distorted inverse spinel lithium copper vanadate | r2SCAN meta-GGA | gap slope with pressure: -63.3 meV/GPa | calculated gap slope with log volume: 5.79 eV | calculated least direct gap slope with log volume: 5.04 eV | log moment slope with log volume: 0.05 | hydrostatic bulk modulus: 91.5 GPa
anti-CdCl2-type Cs2O (R-3m) | r2SCAN+rVV10 | gap slope with pressure: 369 meV/GPa | calculated gap slope with log volume: -5.17 eV | calculated least direct gap slope with log volume: -6.00 eV | hydrostatic bulk modulus: 14.0 GPa
SrVF$_{5}$ (C2/c) | r2SCAN+U | gap slope with pressure: -3.8 meV/GPa | calculated gap slope with log volume: 0.27 eV | calculated least direct gap slope with log volume: 0.27 eV | log moment slope with log volume: 0.08 | hydrostatic bulk modulus: 69.6 GPa
HfZrCo$_{2}$Sb$_{2}$ (Pm) | r2SCAN meta-GGA | gap slope with pressure: 5.0 meV/GPa | calculated gap slope with log volume: -0.74 eV | calculated least direct gap slope with log volume: -0.88 eV | hydrostatic bulk modulus: 149 GPa
Ba$_{5}$Ru$_{2}$O$_{10}$ (C222$_{1}$) | r2SCAN meta-GGA | gap slope with pressure: -11.5 meV/GPa | calculated gap slope with log volume: 0.94 eV | calculated least direct gap slope with log volume: 0.88 eV | log moment slope with log volume: 0.19 | hydrostatic bulk modulus: 81.7 GPa
MgIn$_{2}$S$_{4}$ (magnesium thioindate) (I$\bar{4}$2m) | r2SCAN+rVV10 | gap slope with pressure: 38.2 meV/GPa | calculated gap slope with log volume: -1.40 eV | calculated least direct gap slope with log volume: -1.40 eV | hydrostatic bulk modulus: 36.7 GPa
K$_{2}$RuO$_{4}$ (potassium ruthenate(VI)) (Pnma) | r2SCAN meta-GGA | gap slope with pressure: -11.5 meV/GPa | calculated gap slope with log volume: 0.28 eV | calculated least direct gap slope with log volume: 0.22 eV | log moment slope with log volume: 0.05 | hydrostatic bulk modulus: 24.5 GPa
Ho$_{2}$O$_{2}$(SO$_{4}$) (holmium oxysulfate) (C2/c) | r2SCAN meta-GGA (remark: 4f levels left out) | gap slope with pressure: 18.2 meV/GPa | calculated gap slope with log volume: -2.54 eV | calculated least direct gap slope with log volume: -2.11 eV | hydrostatic bulk modulus: 139 GPa